Computed values

Formula & System & Method & Remark & Splitting of the top two valence bands at K [meV] & Mean electrostatic potential at the upper layer's atoms minus the lower's [mV] \\
\hline
untwisted double-layer MoS2 with staggered AbA BcB stacking order & under +1% biaxial strain, stacking listed bottom to top, anions in uppercase & HSE06 on r²SCAN+rVV10 geometries & not checked against measurements & 57 & -51.6 \\
bilayer MoSSe with the Se–Se interface (S–Mo–Se/Se–Mo–S) and AbA BcB stacking & site order: bottom to top, uppercase = anion & rev-vdW-DF2 with spin-orbit coupling & not checked against measurements & 48 & -37.1 \\
untwisted double-layer MoSe2 with staggered AbA BcB stacking order & site order: bottom to top, uppercase = anion & rev-vdW-DF2 with spin-orbit coupling & not checked against measurements & 60 & -51.8 \\
van der Waals stack of two identically oriented H-MoTe2 monolayers arranged as AbA BcB & P⊥ = 2 GPa, sites bottom → top, anions uppercase & HSE06 on r²SCAN+rVV10 geometries & not checked against measurements & 99 & -78.7 \\
untwisted double-layer WSe2 with staggered AbA BcB stacking order & under -4% biaxial strain, stacking listed bottom to top, anions in uppercase & HSE06 on r²SCAN+rVV10 geometries & not checked against measurements & 38 & -30.0 \\